Computed values

Calculations on a sheet of TiPt2Te2Se4 with PBE yield a ΔH<sub>f</sub> of -0.54 eV per atom. With PBE, we obtain for HfSi<sub>3</sub>O<sub>8</sub> in No. 5 a ΔH<sub>f</sub> of -2.93 eV per atom. Calculations on Na<sub>12</sub>Zn<sub>2</sub>SeS<sub>7</sub> in No. 156 with LDA (remark: doubtful: it includes the strain energy of another functional's geometry) yield a ΔH<sub>f</sub> of -1.12 eV per atom. With PET-OMAD-S (machine-learned potential), we obtain for a freestanding sheet of InGa<sub>2</sub>Se<sub>3</sub> a ΔH<sub>f</sub> of -0.50 eV per atom. Calculations on NbSnSeS<sub>3</sub> in No. 6 with PBE+D3(BJ) yield a ΔH<sub>f</sub> of -0.72 eV per atom. Calculations on Sc<sub>2</sub>InN<sub>3</sub> in No. 71 with LDA (remark: doubtful: it includes the strain energy of another functional's geometry) yield a ΔH<sub>f</sub> of -1.57 eV per atom. Calculations on InGa<sub>2</sub>Al<sub>2</sub>PAs<sub>4</sub> in No. 8 with PBE yield a ΔH<sub>f</sub> of -0.38 eV per atom. Calculations on NbMoW2Se8 in Pmm2 with optB88-vdW (remark: doubtful: it includes the strain energy of another functional's geometry) yield a ΔH<sub>f</sub> of -0.65 eV per atom. With MACE-MPA-0 (machine-learned potential), we obtain for α-SnO (remark: doubtful: it includes the strain energy of another functional's geometry) a ΔH<sub>f</sub> of -1.39 eV per atom. In the lab, it shows a formation enthalpy of -285.8 kJ/mol (298 K). Calculations on a freestanding sheet of SnSTe in No. 6 (1 ML) with LDA (remark: doubtful: it includes the strain energy of another functional's geometry) yield a ΔH<sub>f</sub> of -0.20 eV per atom. Calculations on InGaBi<sub>2</sub> in No. 115 with PBEsol yield a ΔH<sub>f</sub> of 0.02 eV per atom. With PET-OMat-S (machine-learned potential), we obtain for Ag<sub>3</sub>Cr<sub>3</sub>Se<sub>2</sub>STe<sub>3</sub> in No. 8 a ΔH<sub>f</sub> of -0.25 eV per atom.